First-principles data

formula	space group	system	functional	remark	result
RePbSe4	P3m1	at 1.5 GPa	MS2	-	calculated band gap 0.00 eV
cadmium germanium nitride (CdGeN2)	P3m1	-	PET-OMat-S (machine-learned potential)	without LO-TO splitting	top optical phonon 794 cm-1
TlKI2	P-3m1	-	DFT-PBE	-	calculated band gap 2.97 eV
VHf2Se6	-	nanosheet	DFT-PBE	-	work function 5.51 eV